Calculated properties

When trigonal GaBNP in P3m1 (-4.5% biaxial strain in the (10-10) plane) is calculated with hybrid DFT (HSE06), the calculated smallest direct gap is 1.357 eV.
We ran hybrid DFT (HSE06) on monoclinic HgTl2PbBr4 in C2/m and found that its calculated smallest direct gap is 2.932 eV.